crystal; symmetry; system; theory; remark; change in formation energy at a hydrostatic volume change of -1.5% (charge +1, Fermi level at the valence band top) [meV]; change in formation energy at a hydrostatic volume change of +1.5% (charge +1, Fermi level at the valence band top) [meV]; change in formation energy at -2% biaxial strain in the (001) plane (charge +1, Fermi level at the valence band top) [meV]; change in formation energy at +2% biaxial strain in the (001) plane (charge +1, Fermi level at the valence band top) [meV]; change in formation energy at -1% strain under uniaxial stress along [100] in the most favourable orientation (charge +1, Fermi level at the valence band top) [meV]; change in formation energy at +1% strain under uniaxial stress along [100] in the most favourable orientation (charge +1, Fermi level at the valence band top) [meV]
HfSiO4; I4_1/amd; substitutional Ge on the Hf site (Ge_{Hf}), in its lowest form at each charge; hybrid DFT (HSE06); "the supercell may bias an open shell's anisotropy; not checked against measurements"; -167; 149; -659; 531; -173; 113